Simulation summary

Calculations on wurtzite SiC (starting prototype: wurtzite) with PBE yield a calculated direct band gap of 3.979 eV. Measurements on SiC (3C, F-43m) find a smallest direct gap of 6.0 eV (298 K).
With PBEsol, we obtain for a two-dimensional crystal of CdBr$_{2}$ a calculated direct band gap of 3.327 eV.